Simulation summary

compound  case  functional  remark  Ea [eV]  ΔEr (products adsorbed on the surface) [eV]  energy change of reaction, with the gaseous product released from the surface [eV]  by-product desorption energy [eV]
amorphous Al2O3 with 7.2 OH/nm²  reaction C3H4F3S* + H* → CF3C2H4SH at a full inhibitor layer of CF3C2H4SH (bound by CF3C2H4SH + OH* → C3H4SF3* + H2O; 2.7 per nm²), 1.11 nm² of surface per supercell  r²SCAN+rVV10  this method missed its lab check on layers' densities and losses; one patch of a glass that a learned potential made; the slab has a lower form  0.24  0.21  1.15  0.94